Simulation summary

r²SCAN gives Al3CuAs2Se2 in P-4m2, no. 115 a Frohlich mass (hole) of 0.91 m₀ and an electron effective mass in the Fröhlich model of 0.63 m₀.
r²SCAN+U gives W3Ba2O10 in C2/m, no. 12 a magnetization M of 0.0 μB per atom.
r²SCAN + SOC gives electrons in keatite (SiO2) in P43212 a (PF/τ)_max (300 K) of 3.0 ×10¹⁰ W/(m K² s), a (PF/τ)_max (600 K) of 8.5 ×10¹⁰ W/(m K² s) and a (PF/τ)_max (900 K) of 16 ×10¹⁰ W/(m K² s).
r²SCAN+U gives farringtonite-type Co3P2O8 (evaluated at temperature T = 300 K) a lattice contribution to the thermal conductivity of 3.8 W/(m K), an isotopically pure lattice thermal conductivity of 3.8 W/(m K), a lattice thermal conductivity κL for 100 nm grains of 3.0 W/(m K), a lattice heat diffusivity of 1.7 mm²/s, a CV/V of 2.28 MJ/(m³ K) and a heat-capacity-weighted anharmonic linewidth (% of frequency) of 2.2.
r²SCAN + SOC gives Ga3Cs in I-4m2, no. 119 (remark: The undoped crystal's own electrons and holes change the coefficient by 10 μV/K or more up to 10¹⁹ per cm³ at 600 K and up to 10²⁰ at 900 K, and the second set's often at heavier doping and lower temperature too. Those values hang on the gap, and on giving electrons and holes the same relaxation time. r2SCAN usually makes a gap too narrow. HSE06 gives these bands a gap of 0.43 eV) a S_undoped(300 K) with DOS scattering of -314 uV/K, a S_undoped(600 K) with DOS scattering of -155 uV/K and a S_undoped(900 K) with DOS scattering of -102 uV/K.
r²SCAN gives SnBa2OF6 in Cc, no. 9 (evaluated at temperature T = 300 K) a frequency at 50% cumulative lattice thermal conductivity of 41 1/cm and a frequency at 90% cumulative lattice thermal conductivity of 263 1/cm.
HSE06 + SOC gives holes in NbOBr3 in P-42_1m, no. 113 a Seebeck coefficient S at T = 600 K and doping concentration 1e+18 cm⁻³ of 757 uV/K, a Seebeck coefficient S at T = 600 K and doping concentration 1e+19 cm⁻³ of 558 uV/K, a Seebeck coefficient S at T = 600 K and doping concentration 1e+20 cm⁻³ of 361 uV/K and a Seebeck coefficient S at T = 600 K and doping concentration 1e+21 cm⁻³ of 169 uV/K.
r²SCAN gives SnRhCa2O6 in P2_1/c, no. 14 (evaluated at temperature T = 300 K) a 3rd-order/2nd-order force ratio in percent for thermal displacements with classical statistics of 17, a 4ph percentage of the scattering rate of heat-carrying modes of 7 and a percentage of lattice thermal conductivity from wave-like tunnelling of 7.